Calculated properties

Formula & Case & Method & net Hirshfeld charge on the W atom [e] & net Hirshfeld charge on the O atom [e] & Partial charge per Cl atom (Hirshfeld) [e] & Hirshfeld population charge on the pyridine ligand [e] & Hirshfeld spin density on W & Hirshfeld spin density on O \\
\hline
gaseous WOCl4(py)⁻ & doublet, anion of: tetrachlorooxo(pyridine)tungsten & ωB97X-D3(BJ) & 0.47 & -0.32 & -0.29 & 0.01 & 0.82 & -0.04 \\